Computed values

[DFT-HSE06] As dangling bond (backed by two Ga and one As) with added OH near the interface of Al2O3 on As-terminated GaAs(001), GaAs side of interface 2 with Al2O3 (lower GaAs(001) face, As-terminated), distance 1.2 Å (remark: one site in one model; a lower structure may be missing; the passivant also bonds to other atoms; the passivant doesn't stay bonded at the defect; the defect moves or rebonds away from this site; its depth differs with its charge; this method missed its lab check): transition level above valence band of GaAs (0/-2) = 0.08 eV
[TASK] oxygen vacancy near the interface of (110)-oriented GaAs with HfO2, 2.0 Å into amorphous HfO2 from interface 1, the upper GaAs(110) face against HfO2, site bonded to 3 Hf (remark: one site in one model; the same calculation in HSE06 missed its lab check): transition level above valence band of GaAs (+1/0) = 0.47 eV